Computed values

With r2SCAN, we obtain for FePdSi in P4/nmm an on-site magnetic moment m_Fe of 2.19 μB, an on-site magnetic moment m_Pd of -0.05 μB and an on-site magnetic moment m_Si of -0.11 μB. Calculations on PbGaPuO$_{5}$ in C2/c with r2SCAN+U yield an on-site magnetic moment m_Pu of 2.77 μB. Calculations on Rb3Sc2PuSe6 in C2/m with r2SCAN+rVV10 yield an on-site magnetic moment m_Pu of 4.80 μB. Calculations on KNiPaTe$_{3}$ in P2$_{1}$/m with r2SCAN+rVV10 yield an on-site magnetic moment m_Ni of -0.25 μB and an on-site magnetic moment m_Pa of 0.33 μB. With r2SCAN, we obtain for NaCrNpO$_{6}$ in C2/c an on-site magnetic moment m_Cr of 1.49 μB and an on-site magnetic moment m_Np of 0.23 μB. With r2SCAN+U+rVV10, we obtain for NaAgMoBr$_{6}$ in P$\bar{3}$1c an on-site magnetic moment m_Mo of 1.69 μB. With r2SCAN, we obtain for Ba3In2PaO9 in P-3m1 an on-site magnetic moment m_Pa of 0.04 μB. Calculations on K$_{2}$Co(C$_{2}$O$_{4}$)$_{2}$·6H$_{2}$O in P2$_{1}$/c with r2SCAN+U+rVV10 yield an on-site magnetic moment m_Co of 2.63 μB. Calculations on Tl$_{2}$U$_{3}$NpO$_{12}$ in R$\bar{3}$m with r2SCAN yield an on-site magnetic moment m_U of 0.04 μB and an on-site magnetic moment m_Np of 2.55 μB. With r2SCAN, we obtain for delta-europium disilicate in Pnma an on-site magnetic moment m_Eu of 5.94 μB. With r2SCAN, we obtain for CoNi$_{2}$Pd in P4/mmm an on-site magnetic moment m_Co of 2.08 μB, an on-site magnetic moment m_Ni of 0.83 μB and an on-site magnetic moment m_Pd of 0.19 μB. Calculations on Ba$_{2}$MnV$_{2}$O$_{8}$(OH) in P2$_{1}$/m with r2SCAN+U yield an on-site magnetic moment m_Mn of 3.35 μB. With r2SCAN, we obtain for Fe$_{2}$Pt in I4$_{1}$/amd an on-site magnetic moment m_Pt of 0.38 μB. With r2SCAN, we obtain for Ba2EuReO6 in I4/m an on-site magnetic moment m_Eu of 6.30 μB and an on-site magnetic moment m_Re of 0.69 μB. Calculations on C$_{6}$H$_{10}$Cl$_{4}$CuN$_{8}$ in P2$_{1}$/c with r2SCAN+rVV10 yield an on-site magnetic moment m_Cu of 0.62 μB. With r2SCAN+rVV10, we obtain for Sr$_{2}$NpS$_{4}$ in Pbam an on-site magnetic moment m_Np of 2.91 μB. With r2SCAN+U, we obtain for K2WF7 in C2/c an on-site magnetic moment m_W of 0.47 μB. Calculations on Y$_{2}$HfCo$_{9}$ in R$\bar{3}$m with r2SCAN yield an on-site magnetic moment m_Y of -0.28 μB and an on-site magnetic moment m_Hf of -0.39 μB. With r2SCAN, we obtain for Ca2RhTiO6 in P21/c an on-site magnetic moment m_Rh of 0.48 μB. Calculations on Ba$_{3}$MnAs$_{3}$ in Cmce with r2SCAN+rVV10 yield an on-site magnetic moment m_Mn of 3.81 μB. Calculations on η-W$_{4}$Co$_{2}$C with r2SCAN yield an on-site magnetic moment m_Co of 0.97 μB. With r2SCAN+U, we obtain for Rb$_{2}$Np(PO$_{4}$)$_{2}$ in P$\bar{3}$ an on-site magnetic moment m_Np of 2.63 μB. Calculations on Mo$_{5}$Mn in Cmmm with r2SCAN yield an on-site magnetic moment m_Mn of 3.17 μB. With r2SCAN, we obtain for PaPu$_{4}$O$_{10}$ in I4/m an on-site magnetic moment m_Pa of 0.08 μB and an on-site magnetic moment m_Pu of 3.84 μB.